Simulation summary

Task: estimate the PET-OMat-S (machine-learned potential) result for Al3Fe4 (I4/mmm).
Answer: formation energy from the elements -0.23 eV/atom